Calculated properties

Crystal  Symmetry  System  Functional  Remark  Result
(10-10) IrNiBaRbO6 surface  R-3m  -  r2SCAN  may be polar  surface energy γ 0.7 J/m^2
NbCaSe3  R-3  bands: r2scan, kelvin: 600  r2SCAN+DMFT on the frontier bands at 600 K, paramagnetic  -  E_g from paramagnetic frontier-band DMFT 0.0 eV; long-lived local moment along one axis from paramagnetic DMFT on the frontier bands 0.8 Bohr magnetons
RuGd2O5  P42/m  -  r2SCAN  the magnetic order is undecided  net magnetization 0.0 μB/atom
W3Ca2Si4  P21/c  -  r2SCAN  -  volume 17 Å³ per atom
Mn5TaW2O12  P1  -  r2SCAN+U  the magnetic order is undecided  maximum on-site magnetic moment 4.17 Bohr magnetons; volume magnetization μ_0M 0.10 T; FM stabilisation energy against the most favourable competing order -39.5 meV per magnetic atom
ZnGaCN3  P-421m  -  r2SCAN+rVV10  -  computed band gap 2.4 eV
Ta2NdRbO6  Pm  -  r2SCAN  -  E_f -3.0 eV atom⁻¹
Mo4Fe4GeSi3  Pmn21  (110) surface, no spin  PBEsol  -  work function 4.5 eV
Cr2RuSb6  P21/c  -  r2SCAN+rVV10  -  volume 22 Å³ per atom
SnZrN2  R3m  -  r2SCAN+rVV10  -  net magnetization 0.0 μB/atom
VMnO3  Cmcm  -  r2SCAN+U  -  bulk modulus 119 GPa
Sn3UPm  Pmma  -  r2SCAN  4f moments left out  maximum on-site magnetic moment 2.55 Bohr magnetons; volume magnetization μ_0M 0.00 T; absolute value of the spin polarization at E_F 0.00 %; FM stabilisation energy against the most favourable competing order -49 meV per magnetic atom
RbLiFe2O4  I4/mmm  -  r2SCAN+U  -  net magnetization 0.0 μB/atom
MoTiZn2N4  P-3m1  -  r2SCAN  -  theoretical density 6.62 g/cm3; ΔE vs. competing phases 92 meV/atom; atomisation energy per atom 4.74 eV atom⁻¹; density of states at the Fermi level 0.12 per eV per atom
(101) Al2CoCr surface  P4/mmm  -  r2SCAN  -  surface energy γ 2.2 J/m^2
Cu3O4  P21/c  -  r2SCAN+U  -  theoretical density 5.92 g/cm3; ΔE vs. competing phases 72 meV/atom
Cu2SiS3  Imm2  -  r2SCAN  -  shear modulus G 38 GPa; Young modulus 101 GPa
GaNi3Si2  P6/mmm  -  r2SCAN  -  bulk modulus 175 GPa
Au2P7  C2/m  spin-unpolarized  r2SCAN+rVV10  -  computed band gap 0.0 eV
W2LaCaO7  C2/c  -  r2SCAN+U  -  bulk modulus 171 GPa
alpha-MnSrO3  P63/mmc  -  r2SCANh  -  E_f -2.6 eV atom⁻¹
Ga4PdMn  I4/mmm  -  r2SCAN  -  theoretical density 7.16 g/cm3; ΔE vs. competing phases 89 meV/atom; atomisation energy per atom 3.35 eV atom⁻¹; density of states at the Fermi level 0.23 per eV per atom
YAlCO  P63mc  (10-10) surface  r2SCAN  -  surface energy γ 1.3 J/m^2
Sn6PbGeS8  R3  spin-unpolarized  r2SCAN+rVV10  -  volume 26 Å³ per atom